First-principles data

compound & case & functional & remark & share of the named motion in the band [%] \\
\hline
low-cristobalite SiO$_{2}$(101) (single-silanol coverage: 4.9 nm⁻²) & band of the bend of OH bonded to Si (mixed with the Si-O stretch of OH bonded to Si; 2 modes per cell) at the reacting site after the step O-H* + Si(nPr)Cl3 → O-SiCl3* + C3H8, simulation cell of 1.6 nm² & r2SCAN+rVV10 & the product may have lower forms & 69 \\